Calculated properties

half-Heusler NaMgP (F-43m) was studied in r2SCAN, where its density equals 2.064 g/cm³, its mean distance to the nearest neighbour equals 2.735 Å, its lattice constant a equals 6.316 Å and its mean distance from the P site to its 8 nearest neighbours equals 2.735 Å. rhombohedral gold bismuth telluride AuBiTe₂ (R-3m) was studied in r2SCAN, where its density equals 9.586 g/cm³, its mean distance to the nearest neighbour equals 3.012 Å, its lattice constant a equals 4.356 Å, its lattice constant c equals 20.91 Å and its mean distance from the Au site to its 6 nearest neighbours equals 2.961 Å.